Computed values

1. N vacancy close to the Si3N4/GaN interface for the two polar orientations of GaN, GaN(000-1)/a-Si3N4, N face, interface 2, 3.7 Å into a-Si3N4, site coordinated by 3 Si: hybrid DFT (HSE06) (remark: one site in one model; includes a wider rearrangement of the stack; not converged with the cell's size; this method missed its lab check; includes rebonding) vertical charge transition level above the GaN VBM (charge +2 → +1) 2.72 eV, Franck-Condon shift in the final state of the +2 → +1 charge transition 1.61 eV, ΔQ (+2/+1) 14.6 amu^½ Å
2. an N vacancy near the interface of SiO2 on GaN(1-100), 1.7 Å into the GaN from interface 1, at a site bonded to 4 Ga: hybrid DFT (HSE06) (remark: one site in one model; the defect moves or rebonds away from this site; includes a wider rearrangement of the stack; its rebonding leaves an atom further out short of a bond; this method missed its lab check; includes rebonding) vertical charge transition level above the GaN VBM (charge +3 → +2) 2.32 eV, Franck-Condon shift in the final state of the +3 → +2 charge transition 2.28 eV, ΔQ (+3/+2) 11.8 amu^½ Å
3. Ga vacancy near the interface of coherently strained Al0.5Ga0.5N on GaN(0001), 6.2 Å into the GaN from interface 1 (Ga-face (0001) GaN against Al0.5Ga0.5N), site bonded to 4 N: hybrid DFT (HSE06) (remark: one site in one model; this method missed its lab check) vertical charge transition level above the GaN VBM (charge -1 → -2) 2.42 eV, Franck-Condon shift in the final state of the -1 → -2 charge transition 0.61 eV, vertical charge transition level above the GaN VBM (charge -2 → -1) 1.28 eV, Franck-Condon shift in the final state of the -2 → -1 charge transition 0.54 eV, ΔQ (-1/-2) 1.8 amu^½ Å